{"compound": "BaLa3Y2ScHfO12", "space_group": "P-1", "method": "DFT-r2SCAN", "bulk elastic modulus [GPa]": 154}